Simulation summary

r2SCAN+U run on Mg6NiO8 (space group Fm-3m) finished: modulus of elasticity in shear = 116 GPa, E-modulus = 279 GPa
r2SCAN+rVV10 run on In2S3 (space group Ia-3) finished: weighted surface energy of the Wulff shape = 0.46 J m-2, ECS flatness = 1, elongation of the equilibrium crystal shape = 1, formation energy of a 5 nm nanoparticle = -0.632 eV/atom
DFT-r2SCAN run on Ba1 O5 Ti2 (space group No. 62) finished: modulus of elasticity in shear = 30 GPa, E-modulus = 77 GPa
r2SCAN+rVV10 run on Ag2 Ge1 Mg7 Te10 (space group No. 3) finished: net magnetization = 0.00 μB per atom
DFT-r2SCAN run on B2 PdIn finished: calculated density = 10.53 g/cm³, atomisation energy per atom = 3.82 eV/atom, density of states at the Fermi level = 0.31 per eV per atom
r2SCAN+rVV10 run on Mg2 S1 Se7 Sn3 (space group No. 198), (100) facet finished: ionisation energy = 6.04 eV
r2SCAN+rVV10 run on wulfenite (PbMoO4) (space group I41/a) (remark: no self-trapped carrier was found) finished: energy gain upon hole self-trapping = 0.00 eV
r2SCAN+rVV10 run on Cr2 O22 P4 Sn3 (space group No. 2) finished: B_0 = 42 GPa
an optimally tuned hybrid (PBE-based) run on Ba6Cd2As2S5 (space group R-3m) finished: short-range HFX fraction α_SR (tuned) = 23.2 %, Wannier spread Ω of the orbital used for tuning = 4.36 Å²
DFT-r2SCAN run on Ba24IrO(BO2)(BO3)7P7 (space group Cm) finished: B_0 = 43 GPa
r2SCAN+rVV10 run on Zn15RhTe16 (space group I-43m) finished: net magnetization = 0.00 μB per atom
DFT-r2SCAN run on CsPd3 (space group R-3) finished: average volume per atom = 28.1 Å^3/atom
DFT-r2SCAN run on As1 Ge1 (space group No. 12), (401) facet (remark: may be polar) finished: surface formation energy = 0.12 J m-2
r2SCAN+rVV10 run on Cl6 Na3 Sc1 (space group No. 193) finished: B_0 = 20 GPa
the study of adsorption in HSE06+D4 (starting from r2SCAN's structures) run on Al5 Bi3 O12 (space group No. 230), (110) facet finished: ΔE_ads(OH) at the HSE06-D4 level = 1.00 eV
r2SCAN+rVV10 run on RbLa4Sb2AsTe2 (space group R3m) finished: ΔE_f = -1.65 eV/atom